CaIrO3 in Cmcm was studied in DFT-r2SCAN, where its spin polarisation near the Fermi level equals -64.62 %.